DFT results

Crystal, Case, Method, Remark, Overall reaction energy per atom removed [eV]
5-coordinate surface site on α-AlF3(01-12), "reaction Al* + 3 F* + 3 Ga(NMe2)3(g) → Al vacancy + Al(NMe2)3(g) + 3 GaF(NMe2)2(g) at a top Al atom (originally bonded to 5 F), 1.92 nm² cell", rev-vdW-DF2//r2SCAN+rVV10, r2SCAN+rVV10 missed its lab check on which materials etch, 5.70